Computed values

Crystal & Space group & Case & Method & Remark & Result \\
\hline
w-AlN & - & iridium-on-aluminum substitution, charge +1, spin 1/2, about C1 symmetry, nucleus: Al with 4 N at 1.87 to 1.88 Å, 3.25 Å from the atom with the most spin & HSE06 hybrid DFT & the isotropic part lacks core polarization & a$_{iso}$(²⁷Al) 17.9 MHz; ²⁷Al dipolar hyperfine coupling b (A$_{∥}$ = a$_{iso}$ + 2b) 2.07 MHz \\
Cu & Fm-3m & free-standing 1.14 nm thick (110) film, 9 atomic layers, with 5.5 O atoms/nm² adsorbed in an ordered layer on the top face, 300 K, current along [1-10], by projection on atomic spheres & r2SCAN meta-GGA & - & layer-resolved ballistic conductance fraction (layer 6 from the top) 11.5 %; layer-resolved ballistic conductance fraction (layer 7 from the top) 11.3 %; layer-resolved ballistic conductance fraction (layer 8 from the top) 11.5 %; layer-resolved ballistic conductance fraction (layer 9 from the top) 10.2 % \\
HfO$_{2}$/SiO$_{2}$/Si$_{0.5}$Ge$_{0.5}$(001) (channel strained to Si) & - & Si atom (bonded to 1 F at 1.60 Å, 1 O at 1.65 Å, 1 Si at 2.32 Å and 1 Ge at 2.33 Å; bonded to the added F; 0.8 Å into the Si0.5Ge0.5 from the Si0.5Ge0.5/SiO2 interface at the channel's upper face) at a Si dangling bond (backed by one Ge, one O and one Si) with added F (charge 0; 0.2 Å into the Si0.5Ge0.5 from the Si0.5Ge0.5/SiO2 interface at the channel's upper face) in a stack & r2SCAN ΔSCF on HSE06 geometries & atoms' shifts narrowly missed their lab check; one small model of the interface; the alloy is an ordered stand-in; the frozen core made Si's shifts 12% too large in test molecules & defect-induced shift in the Si 2p binding energy of the same atom 0.91 eV \\
non-polar orthorhombic (Pbcn) Hf0.25Zr0.75O2 with Ti on 3.12% of the cation sites & - & stress-free, one quasi-random Zr24Hf7TiO64 cell & DFT (PBEsol) & not checked against measurements & shortest lattice parameter of the pseudocubic cell 4.957 Å; intermediate pseudocubic lattice constant 5.185 Å; largest pseudocubic lattice parameter 5.672 Å \\
the reaction CoH(PF3)3* → Co(PF3)3* + H* on Co(0001) & - & - & harmonic transition-state theory on rev-vdW-DF2 & this method missed its lab check on barriers; a bond is so stretched that an adsorbate may be little more than its pieces; a ligand is bound by another atom than usual & log10(k$_{rev}$/s⁻¹) at 300 °C, per site at unit coverages 7.8 \\
F-for-O substitution in amorphous In-Zn oxide with 5 In to every 1 Zn & - & avg. over sites & DD-PBE0 + transition-state theory with r2SCAN prefactors & a learned potential made the glass; not checked against measurements; a lower hop is often missed; one hop doesn't show how mobile it is & log₁₀ of the minimum-barrier F site-to-site hop rate (per s), charge +1, at 100 °C -8.4; log₁₀ of the minimum-barrier F site-to-site hop rate (per s), charge +1, at 250 °C -2.4; log₁₀ of the minimum-barrier F site-to-site hop rate (per s), charge +1, at 400 °C 0.9 \\
Ru & P6$_{3}$/mmc, hexagonal & ordered alloy with Rh substituting for 1 of 16 Ru atoms, charge-neutral Ru$_{15}$Rh cell with P$\bar{6}$m2 symmetry, under [0001] uniaxial tensile stress, remaining stresses zero & DFT (PBEsol) & not checked against measurements; earlier instabilities weren't tested; the pure host has one before its peak & tensile σ$_{ideal}$ (first true-stress peak) 43.6 GPa; engineering tensile strain at peak stress 11.2 %; relative change in theoretical tensile strength σ$_{th}$ vs. the pure host -8.5 % \\
zincblende SiGe & - & tin-on-germanium substitution neighboring a silicon vacancy, an ordered alloy, charge +1, spin 1/2, about Cs symmetry, nucleus: Si with 4 Ge at 2.40 Å, 6.09 Å from the atom with the most spin, mean of 2 alike & r2SCAN on HSE06 geometries & sensitive to the k-mesh; the isotropic part lacks core polarization & ²⁹Si isotropic hyperfine coupling constant -8.10 MHz; anisotropic part b of the silicon-29 hyperfine interaction (where A∥ = a + 2b) -1.87 MHz \\